Simulation summary

* tetragonal Y6GaBCPb [P4mm]: LDA (remark: doubtful: the cell and its end members may not have kept one structure) E_mix (ref. Y6GaB2Pb and Y6GaC2Pb, both P4/mmm) -2.857 meV atom⁻¹